| Formula | Space group | Theory | Shear modulus [GPa] | Young's modulus [GPa] | lab value |
|---|---|---|---|---|---|
| yttrium telluride Y$_{4}$Te$_{7}$ | P-42m, #111 | r²SCAN+rVV10 | 32 | 82 | - |
| mercury cadmium selenide Hg$_{2}$CdSe$_{3}$ | Cc, #9 | r²SCAN+rVV10 | 13 | 36 | - |
| La$_{5}$Te$_{5}$S$_{2}$ | C2/m, #12 | r²SCAN+rVV10 | 24 | 62 | - |
| Cu$_{3}$TaSe$_{4}$ (copper tantalum selenide) | I-42m, #121 | r²SCAN+rVV10 | 17 | 48 | - |
| Ca2Ir3Al9 | Cmcm | r2SCAN meta-GGA | 72 | 180 | - |
| pyrochlore lanthanum hafnium oxide | - | r²SCAN+rVV10 | 96 | 244 | - |
| Y-U-Ni compound YU$_{2}$Ni$_{9}$ | R-3m, #166 | r2SCAN meta-GGA | 64 | 170 | - |
| ScSbSe$_{3}$ | P2$_{1}$/m, #11 | r²SCAN+D4 | 16 | 41 | - |
| aluminate sodalite Al$_{6}$Sr$_{4}$O$_{12}$S | - | r2SCAN meta-GGA | 33 | 87 | - |
| V$_{2}$O$_{3}$F$_{3}$ | P1, #1 | r²SCAN+U | 43 | 86 | - |
| scheelite-type YVO4 | I41/a | r2SCAN meta-GGA | 64 | 169 | YVO4 (I41/amd): Young's modulus 133 GPa |
| silver gallium tin sulfide AgGaSnS$_{4}$ | I-4, #82 | r2SCAN meta-GGA | 16 | 43 | - |
| Mg3Au2Zn | P-3m1 | r2SCAN meta-GGA | 29 | 77 | - |
| MgCd2ZnS4 | I-4 | r²SCAN+rVV10 | 21 | 57 | - |
| Tm-Ni-Hg compound Tm$_{3}$Ni$_{2}$Hg$_{2}$ | Cmmm, #65 | r²SCAN+rVV10 | 40 | 104 | - |
| Ga2BiAs | P-4m2 | r²SCAN+rVV10 | 33 | 83 | - |
| bismuth tungsten oxide Bi$_{17}$W$_{3}$O$_{34}$ | P1, #1 | r²SCAN+U | 28 | 72 | - |
| magnesium aluminum silicide MgAl$_{2}$Si$_{2}$ | P-3m1, #164 | r2SCAN meta-GGA | 38 | 97 | - |
| MgCuAgSiS$_{4}$ | Pc, #7 | r2SCAN meta-GGA | 24 | 63 | - |
| lanthanum aluminum silicide La$_{2}$AlSi$_{3}$ | Imm2, #44 | r2SCAN meta-GGA | 50 | 124 | - |
| Sc3GaO6 | Ia-3 | r²SCAN+U | 82.5 | 216 | - |
| cadmium tin arsenide CdSn$_{2}$As$_{2}$ | I4$_{1}$/amd, #141 | r²SCAN+rVV10 | 19 | 51 | - |
| lacunar spinel Ti$_{4}$GaS$_{8}$ | - | r2SCAN meta-GGA | 38 | 97 | - |
| potassium platinum germanide KPt$_{2}$Ge$_{2}$ | C2/c, #15 | r2SCAN meta-GGA | 22 | 61 | - |
| Ca-In-Bi compound Ca$_{2}$In$_{5}$Bi | Pbam, #55 | r2SCAN meta-GGA | 16 | 42 | - |
| BaRhPb | Pnma | r²SCAN+rVV10 | 13 | 38 | - |
| gallium titanium tantalum oxide GaTiTaO$_{6}$ | Pna2$_{1}$, #33 | r2SCAN meta-GGA | 97 | 254 | - |
| Mg$_{3}$P$_{2}$ (magnesium phosphide) | P4$_{2}$/nmc, #137 | r²SCAN+rVV10 | 29 | 75 | - |
| SbPS4 | P-1 | r²SCAN+rVV10 | 6 | 15 | - |
| SrB4O7 | Pmn21 | r2SCAN meta-GGA | 131 | 310 | - |
| calcium lutetium manganese silicide CaLuMn$_{4}$Si$_{4}$ | P4/mmm, #123 | r2SCAN meta-GGA | 61 | 148 | - |
| La3CuSiSe7 | P63 | r²SCAN+rVV10 | 31 | 80 | - |